{"compound": "NaScGe2O6", "space_group": "C2/c", "method": "r2SCAN", "energy of formation [eV per atom]": -2.4}
{"compound": "MgCoGa", "space_group": "Imma", "method": "r2SCAN", "energy of formation [eV per atom]": -0.2}
{"compound": "Ta8Ag", "space_group": "I4/mmm", "method": "r2SCAN", "energy of formation [eV per atom]": 0.1}
{"compound": "Sc2CuSi2", "space_group": "C2/m", "method": "r2SCAN", "energy of formation [eV per atom]": -0.7}
{"compound": "Np3Ni8Zn", "space_group": "R-3m", "method": "r2SCAN", "energy of formation [eV per atom]": -0.3}
{"compound": "WBa₂O₅", "space_group": "Pnma, No. 62", "method": "r2SCAN", "energy of formation [eV per atom]": -3.0}
{"compound": "ThSrP₂", "space_group": "P6₃/mmc, No. 194", "method": "r2SCAN", "energy of formation [eV per atom]": -1.6}
{"compound": "Ga₂Cu₂TeS₃", "space_group": "C2, No. 5", "method": "HSE06", "energy of formation [eV per atom]": -0.6}
{"compound": "Ga₁₁Si₃₆C₃₆BiN₁₂", "space_group": "Cm, No. 8", "method": "r2SCAN", "energy of formation [eV per atom]": -0.3}
{"compound": "Zn₈Te₇S", "space_group": "F4̄3m, No. 216", "method": "r2SCAN", "energy of formation [eV per atom]": -0.6}
{"compound": "Sc3Hf2Sb3", "space_group": "P63/mcm", "method": "r2SCAN+rVV10", "energy of formation [eV per atom]": -0.8}
{"compound": "In12TaSb3O28", "space_group": "C2/m", "method": "HSE06", "energy of formation [eV per atom]": -1.6}
{"compound": "Ag₅Na", "space_group": "P6/mmm, No. 191", "method": "r2SCAN", "energy of formation [eV per atom]": 0.0}
{"compound": "olivine-type Cd2GeO4", "space_group": "Pnma", "method": "r2SCAN+rVV10", "energy of formation [eV per atom]": -1.6}
{"compound": "Ga₂Te₃ (gallium(III) telluride)", "space_group": "Imm2, No. 44", "observed": "Ga2Te3 (F-43m): formation enthalpy = -199 kJ/mol (298 K, calorimetry)", "method": "r2SCAN", "energy of formation [eV per atom]": -0.4}
{"compound": "ScLiBr₄", "space_group": "P2/c, No. 13", "method": "r2SCAN+rVV10", "energy of formation [eV per atom]": -1.9}
{"compound": "Al5Se8", "space_group": "F-43m", "method": "r2SCAN+rVV10", "energy of formation [eV per atom]": -0.9}
{"compound": "VBi₁₇Y₆O₃₆", "space_group": "P1, No. 1", "method": "r2SCAN", "energy of formation [eV per atom]": -1.9}
{"compound": "Mg(ClO4)2", "space_group": "P21/c", "observed": "formation enthalpy = -588.3 kJ/mol (298 K)", "method": "r2SCAN+rVV10", "energy of formation [eV per atom]": -0.6}
{"compound": "Ga₃K", "space_group": "I4̄m2, No. 119", "method": "r2SCAN+rVV10", "energy of formation [eV per atom]": -0.2}
{"compound": "Ca7InNb8F48", "space_group": "P-1", "method": "r2SCAN", "energy of formation [eV per atom]": -3.5}
{"compound": "Sn₁₆Ti₇HfO₃₂", "space_group": "I222, No. 23", "method": "r2SCAN", "energy of formation [eV per atom]": -2.2}
{"compound": "InAsSe", "space_group": "P2₁/m, No. 11", "method": "r2SCAN+rVV10", "energy of formation [eV per atom]": -0.4}
{"compound": "Pt₅VTi₂", "space_group": "Ibam, No. 72", "method": "r2SCAN", "energy of formation [eV per atom]": -0.9}